LC-ωPBE-D3(BJ)/SMD//B3LYP-D4 run on hydrolysis of the Si-Si bond in SiH(SiH3)2-SiH3 (a cluster model of silicon) in aqueous solution, no-adduct direct mechanism, +1 explicit H2O, neat water (remark: this method missed its lab check; the change with temperature is unreliable; a structure keeps a stray imaginary mode) finished: log10 of the Eyring rate per bond in s⁻¹ (80 °C, in pure water) = -14.4, log10 of the Eyring rate per bond in s⁻¹ (160 °C, in pure water) = -10.6
PBEsol run on β-Si3N4(0001) with 6.0 NH2/nm² and 6.0 NH/nm², band of the Ru-C stretch of CH bonded to two C and Ru (2 modes per cell) at the reacting site after the step N-H* + RuCp2 → N-Ru(C5H5)* + CpH, cell covering 1.5 square nanometres (remark: such values missed their lab check in r2SCAN+rVV10; the product may have lower forms; less sure, as it couples to atoms that were held) finished: harmonic wavenumber (intensity-weighted mean) = 457 cm-1
r2SCAN+rVV10//rev-vdW-DF2 run on the reaction TiF4* → TiF3* + F* on Si-terminated C54-TiSi2(111) precovered with 8.8 CH3 per nm², 1.36 nm² cell (remark: the same calculation in rev-vdW-DF2 missed its lab check on clean surfaces' barriers; the surface itself rearranges; the layer rearranges into a higher form than its reference, and a lower one may exist; may include a further rebuilding of the surface; DFT didn't follow the whole path) finished: activation barrier from the adsorbed reactant = 1.13 eV, energy of the transition state relative to the gas-phase reactant = 0.79 eV, energy of the transition state less that on the clean surface, both relative to the gas = 0.91 eV
HSE06 run on aluminium nitride (AlN), substitutional hafnium on the aluminum site (Hf_Al), charge 0, spin 1/2, about Cs symmetry, nucleus: N with 3 Al at 1.87 to 1.90 Å and 1 Hf at 2.10 Å, 2.1 Å from the atom with the most spin finished: quadrupole coupling eQVzz/h of ¹⁴N = -0.62 MHz, field-gradient asymmetry η = 0.79, net spin on the atom (in its Voronoi cell) = 0.049 electrons, net s spin on the atom (in its PAW sphere) = 0.001 electrons, net p spin on the atom (in its PAW sphere) = 0.009 electrons
DD-PBE0 on HSE06 geometries run on monoclinic gallium sesquioxide, fluorine–titanium complex (F_O–Ti_Ga), charge +1, spin 1/2, on the O site with 3 Ga at a mean 1.91 Å and the Ga site with 6 O at a mean 2.00 Å, about C1 symmetry, nucleus: Ti with 5 O at 1.95 to 2.14 Å and 1 F at 2.14 Å, part of the defect and with the most spin (remark: transition-metal guests' couplings missed their lab check; the orbital term is left out, and may be large) finished: axial ⁴⁷Ti hyperfine coupling b (A∥ = a + 2b) = 17.9 MHz
rev-vdW-DF2 run on dissociation of adsorbed CH3CH2I into adsorbed C2H5 and I on the Ir(111) surface precovered with 1.9 MeCp ligands per nm², 1.61 nm² of surface per periodic cell (remark: this method missed its lab check on clean surfaces' barriers; further bonds break past the saddle) finished: activation barrier from the adsorbed reactant = 0.40 eV, reverse activation barrier from the separately adsorbed products = 1.61 eV
r²SCAN run on elemental ruthenium (Ru) in P6_3/mmc, interstitial oxygen atom paired with a substitutional phosphorus atom on the ruthenium site, supercell: 96 sites, separation: 3.31 Å, shared host neighbors: none, Ru neighbors of O: 4 finished: displacement of P off the lattice site = 0.31 Å
LAK on r2SCAN geometries run on amorphous indium gallium oxide with an atomic In:Ga ratio of 1:5, H atom (neighbours Ga at 1.61 Å (which has 3 O), In at 2.33 Å (4 O); nearest O at 2.37 and 2.56 Å) at an O vacancy with one H 2.8 Å away (charge 0; as H on metal; the missing O was bonded to 1 In and 2 Ga; the metals nearest to the vacant site are Ga at 2.1 Å, In at 2.2 Å, Ga at 2.6 Å, In at 2.8 Å and Ga at 3.2 Å) (remark: not checked against measurements; a learned potential made the glass; this form is never the stable one in HSE06) finished: isotropic ¹H hyperfine coupling = 26 MHz, principal ¹H hyperfine value (smallest in size) = 23.2 MHz, principal ¹H hyperfine value (middle in size) = 24.6 MHz, principal ¹H hyperfine value (largest in size) = 30.2 MHz
PBEsol ΔSCF on r2SCAN+rVV10 geometries run on bare α-Al2O3(0001), Sn atom (bonded to 3 Cl, and to 2 O of the surface) of intact adsorbed SnCl4, coverage 0.73 per nm² (remark: not checked against measurements; partly dissociated, with a bond stretched by over 18%; at best metastable, as a reacted form is lower; less sure, as electrons probably drifted into a level that the hole pulls down) finished: core-level Sn 3d5/2 binding-energy shift (relative to Sn bonded to 4 Cl in gaseous SnCl4) = -2.32 eV
r2SCAN on r2SCAN+rVV10 geometries run on TiSi2O6 (amorphous), one Kr atom, at one cell's bottleneck, in a ring of 2 Ti, 4 Si and 6 O atoms, centred 2.2 Å from the nearest atom of the undisturbed glass, closest contact Kr to O 2.73 Å (remark: not checked against measurements; a learned potential made the glass; bonds of the glass change) finished: barrier to permeation (highest point of the easiest path through the glass, relative to the free gas) = 2.01 eV, barrier to diffusion (highest point of the easiest path through the glass, relative to the lowest site) = 2.03 eV
HSE06//r2SCAN+rVV10 run on rearranged form of bare monoclinic ZrO2(001), after replacing 0.9 O per nm² by S, simulation cell with a 1.07 nm² cross-section parallel to the surface finished: shift of the vacuum level from the unmodified surface (against the potential deep in the slab) = 0.10 eV
PBEsol (partly with r2SCAN force constants) + T-matrix and Boltzmann transport run on rutile tin(IV) oxide, substitutional iron on the tin site (Fe_Sn), q = -1, S = 5/2, n_def = 1×10²⁰ cm⁻³, without phonon–carrier scattering, orientational average (remark: the same calculation in r2SCAN missed its lab check on dopants that give free carriers; leaves out scattering by the defect's spin or reorientation) finished: lattice thermal conductivity at 300 K (with only the defect's mass change) = 35.0 W/(m K)
r²SCAN run on zinc-blende ZnSe in F-43m, vacancy of Se, charge +2, atom: Se with 4 Zn at 2.37 to 2.49 Å, 4.0 Å from the defect finished: Bader charge of Se (ground state) = -0.79 e, change in the Bader charge of Se (from the perfect crystal) = 0.01 e
harmonic transition-state theory on r2SCAN+rVV10//rev-vdW-DF2 run on the reaction Al(CH3)2Cl* → Al(CH3)Cl* + CH3* on Al/Ni-terminated NiAl(110) precovered with 3.2 CH2CHCH2 per nm², 0.94 nm² cell (remark: the same calculation in rev-vdW-DF2 missed its lab check on clean surfaces' barriers; the barrier may be too high, as the path starts above the reactants' lowest state; the saddle has no imaginary mode on a rigid slab; may be too fast, as any rise to the separated fragments isn't counted) finished: log10 of the forward rate constant in s⁻¹ (200 °C) = 4.8, log10 of the forward rate constant in s⁻¹ (300 °C) = 6.1, log10 of the forward rate constant in s⁻¹ (400 °C) = 7.0, log10 of the reaction probability per collision from the gas (300 °C, if the layer doesn't block it) = -1.1
HSE06-D3(BJ)//r2SCAN+rVV10 run on α-quartz SiO2 (0001), 9.7 F/nm², etch step (*O)2SiF2 + Cl(g) → (*O)SiClF2 + *O• (Cl• breaking the Si-O back bond, from the Si side), simulation cell with a 1.44 nm² cross-section parallel to the surface (remark: not checked against measurements; without the halogen atom's spin-orbit coupling) finished: adsorption energy before reaction (negative if bound) = -0.15 eV, reaction energy (from the separated reactants to the product) = 1.17 eV
ωB97M-V//ωB97X-D3(BJ) run on gaseous Mg(SiMe3)Cl, name: chloro(trimethylsilyl)magnesium finished: share of the orbital emptied by vertical ionization that lies outside the free atoms' occupied shells = 6 %, root-mean-square radius of the orbital emptied by vertical ionization = 2.1 Å